Simulation summary

Formula	Space group	Case	Method	Remark	Defect formation enthalpy ΔH_f [eV]
YAl6	P4/nbm	neutral interstitial O atom, in the aluminum-rich limit, using a cell of 28 atoms	r²SCAN	-	-3.62
Cu6BiO8	Fm-3m	neutral O vacancy, 30-atom supercell, referenced to the pure elements	SevenNet-0 (machine-learned potential)	-	1.95
Mg3Ga13	Amm2	neutral Ga vacancy (site 1 of 7), in the magnesium-rich limit, using a cell of 32 atoms	r2SCAN+rVV10	doubtful	0.05
Na2GeO3	Cm	neutral O interstitial, 36-atom cell, from the pure elements	r2SCAN+rVV10	doubtful: it includes the strain energy of another functional's geometry	1.36
Ni3AgAl4	P4/mmm	neutral antisite Ni on the Ag sublattice, 32-atom supercell, referenced to the pure elements	PBEsol	-	-0.58
LiSrBi	Pnma	neutral Bi interstitial, 24-atom cell, from the pure elements	r²SCAN	-	2.66
Zr2AuC	P63/mmc	neutral Zr vacancy, 32-atom cell, from the pure elements	optB88-vdW	doubtful: it includes the strain energy of another functional's geometry	4.22
MoSi3C4	Pmm2	neutral Si vacancy (site 2 of 2), 32-atom supercell, referenced to the pure elements	PET-OMAD-S (machine-learned potential)	-	4.99
SrCaZn2Si2	P-3m1	neutral Zn-on-Si antisite, 24-atom cell, from the pure elements	OFR2	doubtful: it includes the strain energy of another functional's geometry	1.04
Ti3S4Se2	P3m1	neutral S vacancy (site 4 of 4), 36-atom supercell, referenced to the pure elements	r²SCAN	doubtful: it includes the strain energy of another functional's geometry	2.88
MgNi	P63/mmc	neutral interstitial C atom, in the nickel-rich limit, using a cell of 36 atoms	LDA	doubtful: it includes the strain energy of another functional's geometry	0.68
W2Si	I4/mcm	neutral interstitial C atom, in the silicon-rich limit, using a cell of 24 atoms	HSE06	doubtful: it includes the strain energy of another functional's geometry	2.90
Ag2PO4	I4/mmm	neutral interstitial H atom, 28-atom supercell, referenced to the pure elements	BLYP	doubtful: it includes the strain energy of another functional's geometry	-1.28
LaNiBi	F-43m	neutral native Ni interstitial, 24-atom supercell, referenced to the pure elements	r²SCAN	-	1.76
CaPtPb2O6	Cmmm	neutral antisite Ca on the Pb sublattice, 30-atom supercell, referenced to the pure elements	HSE06	doubtful: it includes the strain energy of another functional's geometry	-2.79
NaScIn2Cl6	R3	neutral antisite Sc on the In sublattice (site 1 of 2), 30-atom supercell, referenced to the pure elements	HSE06	doubtful: it includes the strain energy of another functional's geometry	-0.42